DFT results

With DFT-r2SCAN, we obtain for a neutral O vacancy (next to 1 Nb) in Sr2NbO4 in I4/mmm (35-atom cell, from the pure elements) a formation energy E_f of 6.06 eV.
Calculations on a neutral Se-on-S antisite (site 7 of 7) in Cd5Zn3S7Se in P3m1 (48-atom cell, from the pure elements) with vdW-DF3-opt2 (remark: doubtful: it includes the strain energy of another functional's geometry) yield a formation energy E_f of 0.33 eV.
Calculations on the neutral oxygen interstitial (O_i) in Pb4SeTe3 in Pmmm, No. 47 (32-atom cell, from the pure elements) with DFT-HSE06 (remark: doubtful: it includes the strain energy of another functional's geometry) yield a formation energy E_f of -0.44 eV.
With DFT (LDA), we obtain for a neutral platinum vacancy defect (VPt) in CaPt3B in P-6m2, No. 187 (30-atom cell, from the pure elements) (remark: doubtful: it includes the strain energy of another functional's geometry) a formation energy E_f of 2.60 eV.
With DFT-PBEsol, we obtain for a neutral strontium vacancy defect (VSr) in SrRh4Si3 in P4/mmm, No. 123 (32-atom cell, from the pure elements) a formation energy E_f of 3.66 eV.
Calculations on a neutral yttrium vacancy defect (VY) (site 1 of 2) in Y2Sc3AlN6 in C2, No. 5 (48-atom cell, from the pure elements) with SevenNet-0 (machine-learned potential) yield a formation energy E_f of 5.88 eV.
With DFT (LDA), we obtain for neutral selenium on the tellurium site (SeTe) (site 3 of 5) in CdZn5SeTe5 in P3m1, No. 156 (36-atom cell, from the pure elements) (remark: doubtful: it includes the strain energy of another functional's geometry) a formation energy E_f of -0.21 eV.
With mBEEF, we obtain for a neutral native selenium interstitial (Se_i) in α-BiSeO3Cl (24-atom cell, from the pure elements) (remark: doubtful: it includes the strain energy of another functional's geometry) a formation energy E_f of 1.81 eV.
Calculations on a neutral bromine vacancy defect (VBr) in Cs2NaInBr6 in Fm-3m, No. 225 (30-atom cell, from the pure elements) with DFT-r2SCAN yield a formation energy E_f of 2.82 eV.
With r2SCAN+D3(BJ)-ATM+SOC, we obtain for a neutral Ga vacancy (next to 1 As and 3 P) in Ga5NP2As2 in Imm2 (30-atom cell, from the pure elements) (remark: doubtful: it includes the strain energy of another functional's geometry) a formation energy E_f of 3.61 eV.
With PET-OMAD-S (machine-learned potential), we obtain for a neutral carbon vacancy defect (VC) (next to 3 Hf and 3 Ta) in Hf5Ta2C7 in P-1, No. 2 (28-atom cell, from the pure elements) a formation energy E_f of 1.54 eV.
Calculations on a neutral Ni vacancy in NiCu7 in P2/m (32-atom cell, Ni-rich) with N12 (remark: doubtful: it includes the strain energy of another functional's geometry) yield a formation energy E_f of 1.49 eV.
With MACE-MPA-0+D3(BJ) (machine-learned potential), we obtain for a neutral tin vacancy defect (VSn) in Sr6Sn2O in P21/c, No. 14 (36-atom cell, from the pure elements) a formation energy E_f of 3.55 eV.
Calculations on neutral iron on the palladium site (FePd) (10-fold site) in FePd5Sb in P4/mmm, No. 123 (28-atom cell, from the pure elements) with DFT-PBEsol yield a formation energy E_f of 1.05 eV.
With r2SCAN+SOC, we obtain for a neutral Cu-on-Ga antisite (5-fold site) in Y2Pd4CuGa3 in P-4m2 (40-atom cell, from the pure elements) (remark: doubtful: it includes the strain energy of another functional's geometry) a formation energy E_f of 1.23 eV.
With WC, we obtain for a neutral Zn vacancy (next to 4 Pd and 4 Zn) in TiPdZn2 in F-43m (32-atom cell, from the pure elements) (remark: doubtful: it includes the strain energy of another functional's geometry) a formation energy E_f of 2.58 eV.
With DFT-r2SCAN, we obtain for a neutral Ni-on-Mg antisite in SrMgNiGa in R3m (32-atom cell, from the pure elements) a formation energy E_f of 0.23 eV.
Calculations on a neutral palladium vacancy defect (VPd) in Y2PdGa in P21/m, No. 11 (32-atom cell, from the pure elements) with SCAN+rVV10 (remark: doubtful: it includes the strain energy of another functional's geometry) yield a formation energy E_f of 2.71 eV.
With DFT-r2SCAN, we obtain for a neutral native calcium interstitial (Ca_i) in Sr2CaAu4Ga3 in P-4m2, No. 115 (30-atom cell, from the pure elements) a formation energy E_f of 0.61 eV.
With SevenNet-l3i5 (machine-learned potential), we obtain for a neutral Co-on-P antisite in CoPTe in Pmn21 (24-atom cell, from the pure elements) a formation energy E_f of 2.34 eV.
With SevenNet-0 (machine-learned potential), we obtain for a neutral native thallium interstitial (Tl_i) in RbTlC2O6 in R-3, No. 148 (30-atom cell, from the pure elements) a formation energy E_f of 0.37 eV.
With DFT-r2SCAN, we obtain for neutral aluminum on the indium site (AlIn) in Zr2InAl in P4/mmm, No. 123 (32-atom cell, from the pure elements) a formation energy E_f of 0.08 eV.
With DFT-PBEsol, we obtain for a neutral antimony vacancy defect (VSb) in Hf5Co2Sb in Fmmm, No. 69 (32-atom cell, from the pure elements) (remark: doubtful: it relaxed to a cell whose proportions differ from the given one's by over 8%) a formation energy E_f of 4.00 eV.
Calculations on a neutral Ga vacancy (site 3 of 3) in Ga3Al3NAs5 in Pm (24-atom cell, from the pure elements) with r2SCAN+D3(BJ) yield a formation energy E_f of 3.62 eV.